β-phase Si3N4 (10-10) surface with areal densities of 4.5 NH2/nm² and 4.5 NH/nm², band of the symmetric N-H stretch of hydrogen-bonded NH2 bonded to Si (4 modes per cell) at the reacting site before the step N-H* + Hf(NMe2)4 → N-Hf(NMe2)3* + HNMe2, 1.3 nm² cell
functional: GGA-PBEsol
remark: such values missed their lab check in r2SCAN+rVV10
harmonic wavenumber (intensity-weighted mean): 3264 cm-1